{"formula": "SrCu2Ga", "sg": "R-3m", "case": "cell and coordinates from the r²SCAN meta-GGA", "xc": "HSE06 + Boltzmann transport with a constant relaxation time", "remark": "the same calculation in r2SCAN missed its lab check on Hall coefficients for a constant mean free path; the mean Hall coefficient's sign depends on the scattering that is assumed; so anisotropic that a polycrystal's value can lie far from the mean", "295 K ordinary Hall coeff. (low field, B along a, − for electrons, + for holes) [×10⁻¹⁰ m³/C]": -1.54, "low-field ordinary Hall coefficient R_H at 295 K for B ∥ c [×10⁻¹⁰ m³/C]": 1.20, "orientationally averaged weak-field ordinary Hall coefficient at 295 K [×10⁻¹⁰ m³/C]": -0.625}
{"formula": "Lu2Cu2In", "sg": "P4/mbm", "case": "cell and coordinates from the r²SCAN meta-GGA", "xc": "LAK + Boltzmann transport with a constant mean free path", "remark": "the same calculation in r2SCAN missed its lab check; so anisotropic that a polycrystal's value can lie far from the mean", "295 K ordinary Hall coeff. (low field, B along a, − for electrons, + for holes) [×10⁻¹⁰ m³/C]": 2.04, "low-field ordinary Hall coefficient R_H at 295 K for B ∥ c [×10⁻¹⁰ m³/C]": 0.881, "orientationally averaged weak-field ordinary Hall coefficient at 295 K [×10⁻¹⁰ m³/C]": 1.66}